First-principles data

Formula, Case, Method, "Bader effective charge of Cs, positive for electron loss [e]", Hirshfeld-partitioned spin magnetization on Cs [Bohr magnetons], Total spin moment M_tot [Bohr magnetons], Distance of closest approach between Cs and S atoms [Å], Distance of closest approach between Cs and Mo atoms [Å]
"one Cs atom on suspended single-layer 1H-MoS2 with a vacancy cluster of one Mo plus three nearest-neighbour S atoms, cut from the top face", adatom binding site reached from the lower side, r2SCAN+rVV10, 0.88, 0.01, 1, 3.58, 4.02